{"formula": "α-cristobalite SiO2(101) with 4.9 single silanols per nm²", "case": "band of the O-H stretch of weakly hydrogen-bonded OH bonded to Si (the lower in wavenumber of 2 such; one mode per cell) at the reacting site after the step O-H* + MoOCl4 → O-MoOCl3* + HCl, 1.6 nm² cell", "xc": "rev-vdW-DF2", "remark": "the product may have lower forms", "d_avg of the bonds involved in the stretching mode [angstrom]": 0.979}
{"formula": "hydrogen-terminated Si(001) 2×1 surface", "case": "band of the Si-H stretch of SiH bonded to B and two Si (one mode per cell) at the reacting site after the step BH3(g) + H* → BH2* + H2(g) (at a surface Si atom), 2.4 nm² cell", "xc": "rev-vdW-DF2", "remark": "the product may have lower forms", "d_avg of the bonds involved in the stretching mode [angstrom]": 1.513}